At the r2SCAN with HSE06 band edges level, Cu on Li's site in ferroelectric LiTaO3 [R3c] (remark: the carriers may be the host's own; a charge may not be stable; a further charge may be stable; this method missed its lab check) shows a maximum stable charge state, q_max of 4 e.

According to hybrid DFT (HSE06), an interstitial Co atom (Co_i) in wurtzite cadmium monosulfide (remark: a lower state may be missing; a further charge may be stable; this method missed its lab check) has a maximum stable charge state, q_max of 2 e and a minimum stable charge state of 0.00 e.

At the DD-RSH-CAM level, Na incorporated on the Ga sublattice (NaGa) in ZnInGaO4 (IGZO) [R3m] (remark: a further charge may be stable) shows a maximum stable charge state, q_max of 0.00 e and a minimum stable charge state of -2 e.

According to hybrid DFT (HSE06), P incorporated on the Se sublattice (PSe) in GeAsSe [Pnna] (remark: not checked against measurements) has a maximum stable charge state, q_max of 1 e and a minimum stable charge state of -1 e.

At the hybrid DFT (HSE06) level, an interstitial N atom (N_i) in sphalerite zinc monoselenide (remark: a lower state may be missing; this method missed its lab check) shows a maximum stable charge state, q_max of 1 e and a minimum stable charge state of -1 e.

According to hybrid DFT (HSE06), an interstitial As atom (As_i) in zinc-blende aluminum monophosphide (remark: a lower state may be missing; the guest may have taken a host atom's site; this method missed its lab check) has a maximum stable charge state, q_max of 3 e.

According to r2SCAN+rVV10 with HSE06 band edges, Si incorporated on the Sb sublattice (SiSb) in indium monoantimonide-I (remark: this method missed its lab check) has a maximum stable charge state, q_max of 0.00 e and a minimum stable charge state of -1 e.

According to hybrid DFT (HSE06), an interstitial Mg atom (Mg_i) in zircon-type hafnium(IV) silicate (remark: a lower state may be missing; the carriers may be the host's own; a further charge may be stable; this method missed its lab check) has a maximum stable charge state, q_max of 2 e and a minimum stable charge state of 0.00 e.

At the hybrid DFT (HSE06) level, vanadium (V, which isn't a vacancy) on Ti's site in rutile TiO2 [P42/mnm] (remark: a charge may not be stable; this method missed its lab check) shows a maximum stable charge state, q_max of 1 e and a minimum stable charge state of -3 e.

At the hybrid DFT (HSE06) level, an interstitial Si atom (Si_i) in zinc-blende gallium monophosphide [F-43m] (remark: a lower state may be missing; a charge may not be stable; a further charge may be stable; this method missed its lab check) shows a maximum stable charge state, q_max of 2 e.

According to hybrid DFT (HSE06), B incorporated on the Ge sublattice (BGe) in alpha-germanium(II) selenide [Pnma] (remark: not checked against measurements) has a maximum stable charge state, q_max of 1 e and a minimum stable charge state of -1 e.

According to r2SCAN with HSE06 band edges, Mo incorporated on the Y sublattice (MoY) in YAG (yttrium aluminium garnet) [Ia-3d] has a maximum stable charge state, q_max of 3 e and a minimum stable charge state of -1 e.